{"formula": "α-cristobalite SiO2(101) with 4.9 single silanols per nm²", "case": "reaction O-MoCl4* + H2O2 → O-MoCl3(OOH)* + HCl (co-reactant's ligand exchange; following O-H* + MoCl5 → O-MoCl4* + HCl; the grafted Mo is bonded to one O of the surface), 1.63 nm² cell", "xc": "transition-state theory on HSE06-D3(BJ)//r2SCAN+rVV10 with a CCSD(T) cluster correction", "remark": "r2SCAN+rVV10 missed its lab check on barriers; a lower path may exist; the products lie above the transition state; the saddle may be that of another motion", "log10 of the rate constant of crossing the barrier in s⁻¹ (from the adsorbed state, 400 °C)": 7.3}
{"formula": "β-Si3N4(0001) slab capped with 6.0 NH2/nm² and 6.0 NH/nm²", "case": "etch step (*N)2(*NH)Si(OCH3) + HCl(g) → (*N)2(*NH)SiCl + CH3OH(g) (HCl replacing OCH3), A_cell = 1.50 nm²", "xc": "transition-state theory on HSE06-D3(BJ)//r2SCAN+rVV10 with a ωB97M-V cluster correction", "remark": "r2SCAN+rVV10 missed its lab check on barriers; a higher saddle may lie on the way; a proton is already shared or passed in the adsorbed state; the saddle may be that of another motion", "log10 of the rate constant of crossing the barrier in s⁻¹ (from the adsorbed state, 25 °C)": -26.9, "log10 of the rate constant of crossing the barrier in s⁻¹ (from the adsorbed state, 250 °C)": -9.5, "log10 of the rate constant of crossing the barrier in s⁻¹ (from the adsorbed state, 600 °C)": -0.1}